DFT results

intermetallic CrNi4 (I4/m) was studied in r2SCAN, where its density of states N(E) averaged over approximately EF ± 0.4 eV equals 1.281 states/eV per atom and its highest Γ-point phonon frequency of the simulation cell equals 292.3 cm⁻¹.

calcium magnesium rhodium carbide (CaMgRh2C2) (Fmmm) was studied in PBEsol, where its density of states N(E) averaged over approximately EF ± 0.4 eV equals 0.387 states/eV per atom.